DFT results

ωB97X-D3(BJ) gives the exchange reaction TaBr5(g) + BCl3(g) → TaBr4Cl(g) + BBrCl2(g) a Ta-Cl distance (new bond in the first product) of 2.31 Å, a Ta-Cl Mayer bond order (new bond in the first product) of 1.17, a Hirshfeld charge on the Ta in the first product of 0.50 e, a B-Br distance (new bond in the second product) of 1.90 Å, a B-Br Mayer bond order (new bond in the second product) of 1.34 and a Hirshfeld charge on the B in the second product of 0.14 e.